DFT results

Compound & Case & Theory & Energy of the highest occupied orbital at an internuclear distance of 1.4 Å [eV] & Energy of the highest occupied orbital at an internuclear distance of 1.5 Å [eV] & Energy of the highest occupied orbital at an internuclear distance of 1.6 Å [eV] & Energy of the highest occupied orbital at an internuclear distance of 1.8 Å [eV] & Energy of the highest occupied orbital at an internuclear distance of 2 Å [eV] \\
\hline
isolated Tc⁰–Re⁰ atom pair & in the lowest electronic state located & scalar-relativistic r²SCAN & -3.71 & -3.70 & -3.66 & -3.64 & -4.12 \\